Task: estimate the r2SCAN, for the best-conducting or the mean polarisation result for Pd₅Te₄ [Pmm2] (wavelength: 633, thickness: 10) (remark: above a zero of ε1 at 3.48 eV that is too damped to count).
Answer: first plasmon energy E_p (best-conducting or mean polarisation) 15.22 eV

Q: What does r2SCAN, for the best-conducting or the mean polarisation give for MgAl₅ [P6₃/mmc]?
A: The first plasmon energy E_p (best-conducting or mean polarisation) is 15.12 eV.

Task: estimate the r2SCAN, for the best-conducting or the mean polarisation result for TaRuSi [Pnma] (remark: above a zero of ε1 at 0.83 eV that is too damped to count).
Answer: first plasmon energy E_p (best-conducting or mean polarisation) 22.56 eV

Q: What does r2SCAN, for the best-conducting or the mean polarisation give for AuInAl [R-3m] (remark: above a zero of ε1 at 2.03 eV that is too damped to count)?
A: The first plasmon energy E_p (best-conducting or mean polarisation) is 11.33 eV.

Q: What does r2SCAN, for the best-conducting or the mean polarisation give for Al₂WCl₂ [I4/mmm] (remark: above a zero of ε1 at 1.28 eV that is too damped to count)?
A: The first plasmon energy E_p (best-conducting or mean polarisation) is 21.02 eV.

Task: estimate the r2SCAN, for the best-conducting or the mean polarisation result for Zr₃As₂Se₂ [R-3m] (remark: above a zero of ε1 at 1.48 eV that is too damped to count).
Answer: first plasmon energy E_p (best-conducting or mean polarisation) 19.03 eV

Q: What does r2SCAN, for the best-conducting or the mean polarisation give for beta-USi₂ (remark: above a zero of ε1 at 0.88 eV that is too damped to count)?
A: The first plasmon energy E_p (best-conducting or mean polarisation) is 16.60 eV.

Q: What does PBEsol, for the best-conducting or the mean polarisation give for Nb₂Be₁₇ [R-3m] (wavelength: 633, thickness: 10) (remark: above a zero of ε1 at 1.59 eV that is too damped to count)?
A: The first plasmon energy E_p (best-conducting or mean polarisation) is 19.45 eV.

Task: estimate the r2SCAN, for the best-conducting or the mean polarisation result for CsCl-type LiPb (remark: above a zero of ε1 at 4.28 eV that is too damped to count).
Answer: first plasmon energy E_p (best-conducting or mean polarisation) 12.71 eV

Q: What does r2SCAN, for the best-conducting or the mean polarisation give for Y3Sc4Se8 [R-3m]?
A: The first plasmon energy E_p (best-conducting or mean polarisation) is 1.98 eV.

Task: estimate the r2SCAN, for the best-conducting or the mean polarisation result for Nb₃WTe₇Se [R3m] (remark: above a zero of ε1 at 0.65 eV that is too damped to count).
Answer: first plasmon energy E_p (best-conducting or mean polarisation) 19.24 eV

Q: What does r2SCAN, for the best-conducting or the mean polarisation give for BaAcC₄ [C2/m] (wavelength: 633, thickness: 10)?
A: The first plasmon energy E_p (best-conducting or mean polarisation) is 2.24 eV.

Task: estimate the r2SCAN, for the best-conducting or the mean polarisation result for PdCuGe [P-62m] (remark: above a zero of ε1 at 2.31 eV that is too damped to count).
Answer: first plasmon energy E_p (best-conducting or mean polarisation) 15.99 eV

Q: What does r2SCAN, for the best-conducting or the mean polarisation give for Mg₂TiWN₄ [I-4m2] (remark: above a zero of ε1 at 2.04 eV that is too damped to count)?
A: The first plasmon energy E_p (best-conducting or mean polarisation) is 13.88 eV.

Task: estimate the r2SCAN, for the best-conducting or the mean polarisation result for Pd2PtAl6 [Immm].
Answer: first plasmon energy E_p (best-conducting or mean polarisation) 2.97 eV

Q: What does r2SCAN, for the best-conducting or the mean polarisation give for Tb₁₂P₃Se₁₀ [R-3m]?
A: The first plasmon energy E_p (best-conducting or mean polarisation) is 1.88 eV.